At the DFT (r2SCAN) level, a Ga atom (with a share of the trapped electrons; neighbours O at 1.91, 1.92, 1.99 and 2.01 Å; nearest metal Ga at 2.80 Å; 1.83 Å from the defect) at an O vacancy holding one H (charge -1; as H on metal; the missing O was bonded to 4 Ga; nearest metals Ga at 1.4 Å, Ga at 1.8 Å, Ga at 2.3 Å, Ga at 2.5 Å and Ga at 3.3 Å) in amorphous In-Ga oxide (In:Ga = 1:5) (remark: not checked against measurements; a learned potential made the glass; it may ionize in a larger cell; metals trap two of the electrons, and in HSE06 such forms are almost never as stable as charge +1; without the cell's charged background, about 0.2 eV higher per unit of positive charge; with the core hole its sign may differ) shows an initial-state Ga 1s binding-energy shift (relative to its element's mean in the defect-free film) of -0.24 eV and an initial-state Ga 1s binding-energy shift (relative to the same atom without the defect) of 0.07 eV.

At the DFT (r2SCAN) level, a Ga atom (bonded to 4 O; 3.16 Å from the defect) at interstitial H (charge -1; as a hydroxyl; nearest metals Zn at 2.3 Å, Ga at 2.4 Å, Zn at 2.9 Å, Ga at 2.9 Å and Ga at 3.1 Å) in amorphous Ga-Zn mixed oxide with a molar Ga-to-Zn ratio of 2:1 (remark: not checked against measurements; a learned potential made the glass; metals trap two of the electrons; includes a lasting rearrangement of the glass; without the cell's charged background, about 0.2 eV higher per unit of positive charge; with the core hole its sign may differ) shows an initial-state Ga 1s binding-energy shift (relative to its element's mean in the defect-free film) of 0.34 eV and an initial-state Ga 1s binding-energy shift (relative to the same atom without the defect) of -0.15 eV.

At the DFT (r2SCAN) level, a Ga atom (bonded to 4 O; 2.74 Å from the defect) at an O vacancy with one H 3.4 Å away (charge -1; as H on metal; the missing O was bonded to 1 Ga and 2 Zn; the metals nearest to the vacant site are Zn at 1.6 Å, Zn at 1.7 Å, Zn at 2.1 Å, Zn at 2.2 Å and Zn at 3.3 Å) in amorphous mixed oxide of indium, gallium and zinc in the atomic proportions 1:1:4 (remark: not checked against measurements; a learned potential made the glass; it may ionize in a larger cell; metals trap two of the electrons, and in HSE06 such forms are almost never as stable as charge +1; includes a lasting rearrangement of the glass; without the cell's charged background, about 0.2 eV higher per unit of positive charge; with the core hole its sign may differ) shows an initial-state Ga 1s binding-energy shift (relative to its element's mean in the defect-free film) of -0.07 eV and an initial-state Ga 1s binding-energy shift (relative to the same atom without the defect) of -0.14 eV.

According to DFT (r2SCAN), a Ga atom (bonded to 4 O; 3.08 Å from the defect) at an O vacancy (charge 0; the missing O was bonded to 2 Ga and 1 Zn; nearest metals Ga at 1.2 Å, Ga at 1.6 Å, Zn at 2.5 Å, Ga at 3.1 Å and Ga at 3.3 Å) in amorphous Ga-Zn mixed oxide with a molar Ga-to-Zn ratio of 5:1 (remark: not checked against measurements; a learned potential made the glass; with the core hole its sign may differ) has an initial-state Ga 1s binding-energy shift (relative to its element's mean in the defect-free film) of -0.12 eV and an initial-state Ga 1s binding-energy shift (relative to the same atom without the defect) of -0.15 eV.

At the DFT (r2SCAN) level, a Ga atom (bonded to 5 O; 2.76 Å from the defect) at interstitial H (charge +1; as a hydroxyl; nearest metals Ga at 2.3 Å, Zn at 2.4 Å, Zn at 2.5 Å, Ga at 2.7 Å and Ga at 2.8 Å) in amorphous Ga-Zn oxide (Ga:Zn = 1:1) (remark: not checked against measurements; a learned potential made the glass; without the cell's charged background, about 0.2 eV higher per unit of positive charge; with the core hole its sign may differ) shows an initial-state Ga 1s binding-energy shift (relative to its element's mean in the defect-free film) of 0.02 eV and an initial-state Ga 1s binding-energy shift (relative to the same atom without the defect) of 0.22 eV.

At the DFT (r2SCAN) level, a Ga atom (bonded to 4 O; 3.86 Å from the defect) at an O vacancy with one H 2.3 Å away (charge -1; as H on metal; the missing O was bonded to 2 In and 2 Ga; the metals nearest to the vacant site are In at 1.8 Å, Ga at 2.2 Å, In at 2.4 Å, Ga at 2.4 Å and In at 2.8 Å) in amorphous mixed oxide of indium, gallium and zinc in the atomic proportions 3:2:1 (remark: not checked against measurements; a learned potential made the glass; metals trap two of the electrons, and in HSE06 such forms are almost never as stable as charge +1; without the cell's charged background, about 0.2 eV higher per unit of positive charge; with the core hole its sign may differ) shows an initial-state Ga 1s binding-energy shift (relative to its element's mean in the defect-free film) of 0.47 eV and an initial-state Ga 1s binding-energy shift (relative to the same atom without the defect) of 0.18 eV.

According to DFT (r2SCAN), a Ga atom (bonded to 6 O; to 5 O without the defect; 2.52 Å from the defect) at interstitial H (charge -1; as a hydroxyl; nearest metals Ga at 2.3 Å, Ga at 2.5 Å, Ga at 2.7 Å, Ga at 2.8 Å and Ga at 3.0 Å) in amorphous Ga2O3 (a-Ga2O3) (remark: not checked against measurements; a learned potential made the glass; metals trap two of the electrons; includes a lasting rearrangement of the glass; without the cell's charged background, about 0.2 eV higher per unit of positive charge; with the core hole its sign may differ) has an initial-state Ga 1s binding-energy shift (relative to its element's mean in the defect-free film) of -0.33 eV and an initial-state Ga 1s binding-energy shift (relative to the same atom without the defect) of -0.36 eV.

At the DFT (r2SCAN) level, a Ga atom (bonded to 4 O; to 5 O without the defect; 2.77 Å from the defect) at interstitial H (charge -1; as H on metal; nearest metals Ga at 1.6 Å, Zn at 2.4 Å, Ga at 2.8 Å, Zn at 2.9 Å and Ga at 3.0 Å) in amorphous mixed oxide of indium, gallium and zinc in the atomic proportions 1:4:1 (remark: not checked against measurements; a learned potential made the glass; usually not the lowest form at this charge; without the cell's charged background, about 0.2 eV higher per unit of positive charge; with the core hole its sign may differ) shows an initial-state Ga 1s binding-energy shift (relative to its element's mean in the defect-free film) of -0.15 eV and an initial-state Ga 1s binding-energy shift (relative to the same atom without the defect) of -0.02 eV.

According to DFT (r2SCAN), a Ga atom (bonded to 4 O; 3.54 Å from the defect) at interstitial H (charge -1; as a hydroxyl; nearest metals Ga at 2.4 Å, In at 2.7 Å, In at 2.8 Å, Ga at 2.8 Å and In at 3.0 Å) in amorphous In-Ga mixed oxide with a molar In-to-Ga ratio of 2:1 (remark: not checked against measurements; a learned potential made the glass; it may ionize in a larger cell; metals trap two of the electrons, and in HSE06 such forms are almost never as stable as charge +1; without the cell's charged background, about 0.2 eV higher per unit of positive charge; with the core hole its sign may differ) has an initial-state Ga 1s binding-energy shift (relative to its element's mean in the defect-free film) of -0.22 eV and an initial-state Ga 1s binding-energy shift (relative to the same atom without the defect) of -0.54 eV.

At the DFT (r2SCAN) level, a Ga atom (bonded to 4 O; 3.96 Å from the defect) at interstitial H (charge +1; as a hydroxyl; nearest metals Ga at 2.4 Å, In at 2.6 Å, In at 2.7 Å, In at 3.0 Å and Ga at 3.1 Å) in amorphous In-Ga mixed oxide with a molar In-to-Ga ratio of 1:2 (remark: not checked against measurements; a learned potential made the glass; without the cell's charged background, about 0.2 eV higher per unit of positive charge; with the core hole its sign may differ) shows an initial-state Ga 1s binding-energy shift (relative to its element's mean in the defect-free film) of -0.03 eV and an initial-state Ga 1s binding-energy shift (relative to the same atom without the defect) of 0.13 eV.

At the DFT (r2SCAN) level, a Ga atom (bonded to 4 O; 3.68 Å from the defect) at an O vacancy (charge +2; the missing O was bonded to 1 Ga and 3 Zn; nearest metals Zn at 2.3 Å, Zn at 2.8 Å, Zn at 3.3 Å, Zn at 3.3 Å and Zn at 3.6 Å) in amorphous Ga-Zn oxide (Ga:Zn = 1:2) (remark: not checked against measurements; a learned potential made the glass; includes a lasting rearrangement of the glass; without the cell's charged background, about 0.2 eV higher per unit of positive charge; with the core hole its sign may differ) shows an initial-state Ga 1s binding-energy shift (relative to its element's mean in the defect-free film) of 0.30 eV and an initial-state Ga 1s binding-energy shift (relative to the same atom without the defect) of 0.02 eV.

At the DFT (r2SCAN) level, a Ga atom (bonded to 4 O; 3.96 Å from the defect) at interstitial H (charge +1; as a hydroxyl; nearest metals Ga at 2.4 Å, Ga at 2.7 Å, In at 2.8 Å, In at 2.8 Å and In at 2.8 Å) in amorphous In-Ga mixed oxide with a molar In-to-Ga ratio of 1:1 (remark: not checked against measurements; a learned potential made the glass; without the cell's charged background, about 0.2 eV higher per unit of positive charge; with the core hole its sign may differ) shows an initial-state Ga 1s binding-energy shift (relative to its element's mean in the defect-free film) of 0.44 eV and an initial-state Ga 1s binding-energy shift (relative to the same atom without the defect) of 0.02 eV.